r²SCAN+D3(BJ) run on gallium vanadate [F-43m, #216] finished: lowest optical phonon at the zone centre (negative if imaginary) = -67.50 cm⁻¹, mean electronic relative permittivity = 2.602, long-wavelength refractive index (mean over directions) = 1.613, birefringence (extraordinary less ordinary index) = 0.000
DFT-PBEsol run on Ca2 O4 Zr1 [Pbam, #55] finished: lowest optical phonon at the zone centre (negative if imaginary) = 101.2 cm⁻¹, mean electronic relative permittivity = 4.171, long-wavelength refractive index (mean over directions) = 2.042
GFN1-xTB (tight binding) run on As1 Ga4 N1 P2 [Cm, #8] finished: lowest optical phonon at the zone centre (negative if imaginary) = 61.58 cm⁻¹
MACE-MPA-0 (machine-learned potential) run on tantalum arsenide [I4_1md, #109] finished: lowest optical phonon at the zone centre (negative if imaginary) = 112.5 cm⁻¹
DFT-PBEsol run on Cu1 Ni2 Sn1 [I4/mmm, #139], -1% (001) biaxial strain finished: lowest optical phonon at the zone centre (negative if imaginary) = 146.4 cm⁻¹
PET-OMAD-S (machine-learned potential) run on Li2 Pb1 S1 Se2 [Cmc2_1, #36] finished: lowest optical phonon at the zone centre (negative if imaginary) = 37.25 cm⁻¹
MACE-MPA-0 (machine-learned potential) run on Ni1 P1 Sr1 [P-6m2, #187] finished: lowest optical phonon at the zone centre (negative if imaginary) = 116.5 cm⁻¹
DFT-PBEsol run on Cd1 S7 Zn6 [R3m, #160], applied [11-20]–[0001] shear of +3.6% finished: lowest optical phonon at the zone centre (negative if imaginary) = 30.80 cm⁻¹
MACE-MPA-0 (machine-learned potential) run on ordered ScAs0.25Sb0.75 [Cmmm, #65] finished: lowest optical phonon at the zone centre (negative if imaginary) = 68.50 cm⁻¹
DFT-PBEsol run on Bi1 P1 Sc2 [P6_3/mmc, #194], pressurized to 2 GPa finished: lowest optical phonon at the zone centre (negative if imaginary) = 53.46 cm⁻¹
hybrid DFT (HSE06) run on Al2 La1 Sb1 [P4/mmm, #123] finished: lowest optical phonon at the zone centre (negative if imaginary) = -35.84 cm⁻¹
HISS run on MgSiO3 post-perovskite [Cmcm] finished: lowest optical phonon at the zone centre (negative if imaginary) = 210.8 cm⁻¹
PBEsol+D3(BJ) run on Al1 As1 Se1 Sn1 [P3m1, #156] (remark: doubtful: it relaxed to a cell whose proportions differ from the given one's by over 8%) finished: lowest optical phonon at the zone centre (negative if imaginary) = 53.05 cm⁻¹
DFT (r2SCAN) run on Fe3 Hf8 Ni1 [P422, #89] finished: lowest optical phonon at the zone centre (negative if imaginary) = 70.20 cm⁻¹
DFT (LDA) run on Ru2Si [Fm-3m], at 8 GPa finished: lowest optical phonon at the zone centre (negative if imaginary) = 209.5 cm⁻¹
DFT-PBEsol run on Ga2AlPSb2 [P3m1], +2% biaxial strain in the (10-10) plane, other dimensions held finished: lowest optical phonon at the zone centre (negative if imaginary) = 44.95 cm⁻¹
SevenNet-0 (machine-learned potential) run on Pb3 Se2 Sn3 Te4 [C2/m, #12], +3% (010) biaxial strain finished: lowest optical phonon at the zone centre (negative if imaginary) = -45.00 cm⁻¹
DFT-PBEsol run on LuAsO4 [P4/nbm] finished: lowest optical phonon at the zone centre (negative if imaginary) = 108.7 cm⁻¹, mean electronic relative permittivity = 4.267, long-wavelength refractive index (mean over directions) = 2.066, birefringence (extraordinary less ordinary index) = 0.039
DFT-PBEsol run on ZrRuRhGa [F-43m], +1.12% shear strain between [110] and [001] finished: lowest optical phonon at the zone centre (negative if imaginary) = 177.8 cm⁻¹
DFT-PBEsol run on Ag1 Cu3 O2 [P2, #3], keeping the InCu3O2 lattice finished: lowest optical phonon at the zone centre (negative if imaginary) = 28.74 cm⁻¹
PET-OMat-S (machine-learned potential) run on Ge1 Ni1 Zn1 [Imma, #74] finished: lowest optical phonon at the zone centre (negative if imaginary) = -90.24 cm⁻¹
DFT (r2SCAN) run on Ga2Al5P7 [R3m] finished: lowest optical phonon at the zone centre (negative if imaginary) = 53.12 cm⁻¹, mean lattice thermal conductivity at 300 K = 51.22 W/(m K), lattice thermal conductivity across the c axis at 300 K = 62.13 W/(m K), lattice thermal conductivity along the c axis at 300 K = 29.39 W/(m K), mean lattice thermal conductivity at 300 K with a single isotope of each element = 52.16 W/(m K)
r²SCAN+D3(BJ) run on Bi3 Sb1 Se2 Te4 [R3m, #160], uniaxially strained by +0.75% along [1-100] finished: lowest optical phonon at the zone centre (negative if imaginary) = 15.98 cm⁻¹
DFT (r2SCAN) run on ordered Ge1.5Sn1.5C [R3m, #160] finished: lowest optical phonon at the zone centre (negative if imaginary) = 26.70 cm⁻¹